Simulation summary

## CH₃CH₂I* dissociation to CH₃CHI* and H* on the Mo(110) surface with 2.3 preadsorbed EtCp ligands per nm², cell cross-section 1.75 nm^2
rev-vdW-DF2 results
remark: a reactant or product has no intact minimum; further bonds break past the saddle
transition-state C–H bond length for the bond being broken: 1.53 Å
abs(ν_imag) at the TS, rigid slab: 1051 cm⁻¹
net Bader charge on the adsorbate in the activated complex: -0.51 e
zero-point energy contribution to the forward activation barrier: -0.16 eV

## (111)-oriented CdF₂ surface, reaction Cd(acac)* + F* + Hacac(g) → Cd(acac)2* + HF(g) at a top Cd atom (originally bonded to 7 F), 1.50 nm^2 surface supercell
ωB97M-V//r2SCAN+rVV10 results
remark: not checked against measurements
ligand-uptake reaction energy: 0.04 eV

## (101̄0) face of wurtzite-phase ZnO, initially adsorbate-free, following hydrogen uptake of 11.9 atoms/nm², 1.34 nm^2 surface supercell
r2SCAN+rVV10 results
remark: a rebuilt layer, which a real surface needn't reach; from a provisional projection
mean ICOHP in the unmodified structure for the back bonds to Zn that remain intact when surface O binds 1 added H and is lifted: -2.42 eV
mean ICOHP of unbroken O–Zn backbonds after surface modification (lifted surface O bound to 1 added H): -2.08 eV

## Ga1 N1, nearest-neighbor Li_{Ga}–Mg_{Ga} pair, charge state -1, S = 1, approximately Cs symmetry
DD-PBE0 on HSE06 geometries results
net unpaired spin on all gallium atoms combined: -0.03 electrons
net unpaired spin on all lithium atoms combined: 0.06 electrons
net unpaired spin on all magnesium atoms combined: 0.01 electrons
net unpaired spin on all nitrogen atoms combined: 1.96 electrons

## cubic Y₂O₃ (Ia3̄), nearest-neighbor Si_{Y}–Va_{O} pair, charge +1, C1 symmetry, local vibrational mode: the 2nd highest of 3
DFT (r2SCAN) results
remark: its lab check passed, but had no case like this
harm. freq.: 680 cm⁻¹
harmonic wavenumber for ²⁸Si → ³⁰Si isotopic substitution at the Si atom of the defect: 675 cm⁻¹

## the transition state of the gas-phase ligand exchange MoOCl4 + Ga(CH3)3 → MoO(CH3)Cl3 + Ga(CH3)2Cl, singlet path
ωB97X-D3(BJ) results
distance between the Mo and Cl atoms of the bond being broken: 2.69 Å
MBO(Mo–Cl) for the breaking bond: 0.48
distance between the Ga and C atoms of the bond being broken: 2.38 Å
MBO(Ga–C) for the breaking bond: 0.19
Mo-C distance (forming bond): 2.29 Å
Mo–C Mayer bond order (forming bond): 0.86

## monoclinic HfO₂, nearest-neighbor Ca_{Hf}–Cuᵢ pair, charge -3, atom: Ca with 7 O at 2.27 to 2.38 Å and 1 Cu at 2.58 Å, part of the defect
DFT (r2SCAN) results
net Bader charge on Ca in the ground state: 1.52 e

## Si(001)-2×1 surface without adsorbates, band of the Si-O stretch of OH bonded to Si (mixed with the motion of the slab's own bonds; bend of OH bonded to Si; one mode per cell) at the reacting site after the step H2O(g) → OH* + H* (at the two atoms of one dimer (bare Si and bare Si)), supercell cross-section 2.4 nm²
rev-vdW-DF2 results
remark: the product may have lower forms
average length of the bonds undergoing the stretching vibration: 1.675 Å

## supported Sb_3 cluster on θ-TaN(0001) terminated by a complete NH layer at the next N positions, lowest-energy structure found, unreacted with the surface
RPBE results
remark: the same calculation in r2SCAN+rVV10 missed its lab check; an idealized termination
energy gain per atom on clustering of isolated adatoms (positive if clustering is favorable): 1.51 eV
E_detach (one atom to an isolated adatom): 1.96 eV
binding energy per atom relative to free atoms (positive = bound): 1.68 eV

## single cobalt adatom at the B-type step edge, with its triangular microfacet, on titanium (0001)
DFT (PBEsol) results
first-neighbor distance to Ti at the foot of the step: 2.21 Å
Hirshfeld local magnetic moment magnitude at the bottom of the step: 0.00 μB

## H-saturated diamond(111) with a single H bonded to each surface C atom, ordered monolayer of the alkene C8H8 (C-H* + R-CH=CH2 → C-CH2CH2R*, R = phenyl), 4.56 molecules/nm², 2 per cell
r2SCAN+rVV10 on rev-vdW-DF2 geometries results
remark: this kind of calculation missed its lab check; such changes were mostly too negative
ΔWF upon coating (vacuum-level offset, band bending not included): -0.19 eV

## rhombohedral InGaZnO₄ (R3m) with Br substituting for 2.78% of the O (1.4×10²¹ dopants per cm³), crystal with Ga and Zn in separate layers, periodic array of neutral dopants, site beside 1 Ga and 3 Zn, at the undoped r2SCAN lattice, a competing form, moved to the site beside 1 Zn and 3 In, site symmetry m
DFT (r2SCAN) results
remark: not checked against measurements
energy relative to the preferred form with site symmetry m: 0.64 eV
mean radius R1 of the first coordination shell of Br: 2.526 Å
d_min(Br–NN): 2.271 Å
maximum Br–ligand bond length: 2.616 Å
Br displacement from the substitutional site: 0.27 Å

## third intermediate in the aqueous cleavage of the Si-O bond of Si(CF3)(OH)2-OSiH3 (a cluster model of a low-k film or a silane's monolayer) by water, 3 further explicit waters, in pure water, associative path; at this point: adduct
ωB97M-V/SMD//B3LYP-D4 results
Si-O WBO (bond to leaving group): 0.37
IAO charge on the central Si atom: 1.74 e
charge of the departing O atom in the intrinsic atomic orbital basis: -0.85 e

## Al1 N1, Ce_{Al} center, charge q = 0, spin moment 1 μB, orientationally averaged
PBEsol (partly with r2SCAN force constants) + T-matrix and Boltzmann transport results
remark: the same calculation in r2SCAN missed its lab check; leaves out scattering by the defect's spin or reorientation; sensitive to a small gap between the defect's levels
κph (T = 300 K, n_def = 1 × 10¹⁷ cm⁻³): 309 W m⁻¹ K⁻¹
κph (T = 300 K, n_def = 1 × 10¹⁸ cm⁻³): 289 W m⁻¹ K⁻¹
lattice thermal conductivity (LTC) with 1 × 10^19 defects/cm^3 at T = 300 K: 224 W m⁻¹ K⁻¹
lattice contribution to the thermal conductivity at 300 K with 1 × 10²⁰ defects per cm³: 102 W m⁻¹ K⁻¹
κ_lat(300 K) at a defect concentration of 1×10²¹ cm⁻³: 27.3 W m⁻¹ K⁻¹

## Ge, nearest-neighbor Sn_{Ge}–Hᵢ pair, at the measured lattice, charge 0, spin 1/2, about C3v symmetry, nucleus: Sn with 4 Ge at 2.60 to 2.84 Å, part of the defect and with the most spin
PBEsol on HSE06 geometries results
remark: this charge is never the stable one; not a gapped ground state in this method; sensitive to the k-mesh
Voronoi atomic spin population ρ: 0.081 electrons

## amorphous InGaZnO₄ with 6.9 OH/nm², band of the O-H stretch of weakly hydrogen-bonded OH bonded to Ga (one mode per cell) at the reacting site before the step O-H* + O-AlMe2* → (O)2AlMe* + CH4 (earlier: AlMe3 monomer binds at O-H and loses Me as CH4), supercell cross-section 1.2 nm²
r2SCAN+rVV10 results
remark: such values missed their lab check in r2SCAN+rVV10; one small patch, and a learned potential made the glass; noisy force constants; rough for a hydrogen-bonded group
anharmonic wavenumber estimated from a Morse potential: 3573 cm⁻¹

## amorphous In-Ga-Zn-O (In:Ga:Zn = 3:2:1), O atom (bonded to 1 In and 2 Ga; 2.79 Å from the defect) at an O vacancy holding one H (charge -1; as H on metal; the missing O was bonded to 2 In and 2 Ga; nearest metals Ga at 1.6 Å, Ga at 1.7 Å, In at 2.5 Å, In at 2.9 Å and In at 3.5 Å)
HSE06 on r2SCAN geometries results
remark: such values missed their lab check; a learned potential made the glass; metals trap two of the electrons, and in HSE06 such forms are almost never as stable as charge +1; includes a lasting rearrangement of the glass
nuclear quadrupole coupling constant C_Q of ¹⁷O: 4.71 MHz

## amorphous In-Ga-Zn-O (In:Ga:Zn = 3:1:1), In atom (bonded to 6 O at 2.10 to 2.33 Å), quenched, defect-free, sample ID 8
HSE06 on r2SCAN geometries results
remark: such values missed their lab check, which had only other elements; a learned potential made the glass; the sign means little, as η is near 1
¹¹⁵In quadrupole coupling C_Q (eQV_zz/h): -243 MHz

## a-GeSe₂, reaction Ge-Se + HCl → Ge-Cl + H-Se of one molecule with one Ge-Se bond, transition state for attack on a representative 2.35 Å Ge–Se bond, attacked Ge coordinated by 4 Se, leaving Se by 2 Ge at 107° to that bond
r2SCAN+rVV10 results
remark: a learned potential made the glass; the highest of 2 saddles
Bader effective charge of the Ge being attacked: 0.98 e
Bader charge of the leaving selenium: -0.18 e
Bader effective charge of the Cl atom originating from the molecule: -0.66 e
Bader effective charge of the H atom that undergoes transfer: 0.11 e

## Al(CH3)3 adsorbed on Al-terminated γ-TiAl(110) precovered with 4.4 N(CH3)2 per nm², 1.37 nm² cell
r2SCAN+rVV10//rev-vdW-DF2 results
remark: the same calculation in rev-vdW-DF2 missed its lab check on clean surfaces; an adsorbed state may be short-lived; it may split as it lands; the slab's lower magnetic state isn't used; it binds differently on the clean surface
E_ads − E_ads(clean surface), positive if weaker: 0.70 eV

## bilayer of ZrSSe (Se-Zr-S from the bottom) on GaSe in AbbA AbC stacking, anion positions in capital letters, lowest plane first, strained to remove the lattice mismatch
r2SCAN+rVV10 results
remark: not checked against measurements
E_rel vs. AbbA BcA stacking: 73.81 meV per unit cell
van der Waals gap (distance between facing atomic planes): 3.810 Å
potential step (top vacuum minus bottom vacuum): -63.8 mV

## sulfur-vacancy–hydrogen complex near the interface of amorphous-SiO₂-capped monolayer MoS₂, 1.5 Å from interface 1 in monolayer MoS₂
HSE06+D3(BJ) results
remark: one site in one model
total spin magnetization in charge state +1: 0.00 μB
shortest bond length of the H atom, to Mo, charge state +1: 2.037 Å
IAO-based partial atomic charge on H at total charge +1: -0.24 e

## a single Cl adatom on Ru(10-10)
r2SCAN+rVV10 results
remark: not checked against measurements; the slab's magnetism may be an artefact
ΔE_ads from the free atom (negative = exothermic): -4.117 eV

## orthorhombic Mo1 N1 (Pnma), Bᵢ center, other low-energy geometry: B_N with the ejected host N off-lattice, B–Mo coordination number 6, B offset 0.07 Å from the nearest ideal N site
DFT (r2SCAN) results
B vibrational energy ħω (lowest of three modes, frozen host lattice): 72 meV
second-lowest of the three local vibrational mode energies of B (host atoms fixed): 81 meV
highest B vibrational frequency ħω in the rigid-lattice approximation: 92 meV

## homogeneous gas-phase protolytic reaction between MoOCl₂F₂ and HF producing MoOClF₃ and HCl
PW6B95-D3(BJ)//ωB97X-D3(BJ) results
remark: the same calculation in ωB97M-V missed its lab check on activation energies
enthalpic barrier at 298 K from infinitely separated reactants along the singlet reaction path: 27.5 kJ/mol

## amorphous In-Ga-Zn oxide (In:Ga:Zn = 2:1:3), O atom (bonded to 2 In and 1 Ga; 2.83 Å from the defect) at interstitial H (charge -1; as a hydroxyl; nearest metals Zn at 2.4 Å, Ga at 2.5 Å, Ga at 2.5 Å, Ga at 2.6 Å and Zn at 3.3 Å)
HSE06 on r2SCAN geometries results
remark: such values missed their lab check; a learned potential made the glass; metals trap two of the electrons, and in HSE06 such forms are almost never as stable as charge +1; includes a lasting rearrangement of the glass; the sign means little, as η is near 1
nuclear quadrupole coupling constant C_Q of ¹⁷O: -5.29 MHz

## pristine W(110), band of the rock of CH3 bonded to C (mixed with the C-C stretch of CH3 bonded to C; the lower in wavenumber of 2 such; one mode per cell) at the reacting site after the step EtSH → SEt* + H* (EtSH dissociates at a bond to H), supercell cross-section 1.1 nm²
DFT (PBEsol) results
remark: such values missed their lab check in r2SCAN+rVV10; the product may have lower forms
harm. freq.: 936 cm⁻¹

## amorphous Ga2O3, O atom (bonded to 3 Ga; 3.00 Å from the defect) at interstitial H (charge -1; as H on metal; nearest metals Ga at 1.7 Å, Ga at 1.9 Å, Ga at 2.8 Å, Ga at 3.2 Å and Ga at 3.3 Å)
LAK on r2SCAN geometries results
remark: such values missed their lab check; a learned potential made the glass; usually not the lowest form at this charge
nuclear quadrupole coupling constant C_Q of ¹⁷O: 5.51 MHz

## elementary step HCN* → CH* + N* at the Al/Ru-terminated (110) surface of RuAl
rev-vdW-DF2 results
remark: this method missed its lab check
ETS − EIS, with the adsorbed reactant as initial state: 1.43 eV
ETS relative to the gas-phase reactant: -0.85 eV

## pristine (101) face of TiO₂ in the anatase structure, ordered monolayer of the carboxylic acid C12H25NO2 (R-COOH → RCOO* + H*, R = 11-aminoundecyl, H* on a surface anion), 5.17 molecules/nm², 2 per cell
rev-vdW-DF2 results
N_gauche in the tails: 0 per cell
mean number of surface anchoring bonds: 1 per molecule
average O(molecule)–Ti(surface) bond distance: 1.92 Å

## cation-codoped polar orthorhombic HfO₂ containing La (3.12% of cation sites) and V (3.12% of cation sites), zero stress, single Hf₃₀LaVO₆₄ SQS cell, homogeneous polarization switching with polar and spacer layers interchanged
DFT-LDA results
remark: the same calculation in r2SCAN+rVV10 missed its lab check; another path to the same state is lower; real films switch at far lower fields
homogeneous-switching coercive field from the path's steepest slope, forward: 17.1 MV/cm
Ec,int from the path's maximum slope, backward direction: 18.3 MV/cm

## ferroelectric LiTaO₃ (R3c), Ptᵢ center
DD-RSH-CAM results
shortest Pt–O bond length, q = 0: 1.95 Å
shortest Pt–O bond length, q = -1: 1.94 Å
shortest Pt–O bond length, q = -2: 2.20 Å